Hf2TiTaO8 [C2/m] was studied in r2SCAN, where its largest spin moment on one atom equals 0.847 μB.